Simulation summary

According to HSE06 + SOC, electrons in the conduction band of Ba2LaSbO6 in C2/m, #12 has a Seebeck coefficient at 600 K (doping 1e+18 per cm³) of -570 μV/K, a Seebeck coefficient at 600 K (doping 1e+19 per cm³) of -375 μV/K, a Seebeck coefficient at 600 K (doping 1e+20 per cm³) of -198 μV/K and a Seebeck coefficient at 600 K (doping 1e+21 per cm³) of -78 μV/K.
At the r2SCAN + SOC level, mobile holes (h⁺) in B20 RuSi (remark: The undoped crystal's own electrons and holes change the coefficient by 10 μV/K or more up to 10¹⁹ per cm³ at 300 K, up to 10²¹ at 600 K and up to 10²¹ at 900 K, and the second set's often at heavier doping and lower temperature too. Those values, of which some even have their sign reversed, hang on the gap, and on giving electrons and holes the same relaxation time. HSE06 gives these bands a gap of 0.64 eV) shows a Seebeck coefficient at 600 K (doping 1e+18 per cm³) of -67 μV/K, a Seebeck coefficient at 600 K (doping 1e+19 per cm³) of -59 μV/K, a Seebeck coefficient at 600 K (doping 1e+20 per cm³) of 25 μV/K and a Seebeck coefficient at 600 K (doping 1e+21 per cm³) of 183 μV/K.